Calculated properties

* OH-terminated amorphous HfO2 (6.7 OH nm⁻²), reaction O-H* + HfCl4 → O-HfCl3* + HCl at a full inhibitor layer of p-toluidine (bound by toluidine + OH* → C7H8N* + H2O; 4.2 per nm²), 1.19 nm² surface unit cell: HSE06-D3(BJ)//r²SCAN+rVV10 (remark: not checked against measurements; an unconfirmed saddle; one patch of a glass that a learned potential made; other bonds change too) saddle-point energy relative to the isolated reactants 1.07 eV, transition-state energy relative to the adsorbed state 1.57 eV, shift of the transition-state energy by the inhibitor, inhibited less uninhibited surface, each at its best site 2.83 eV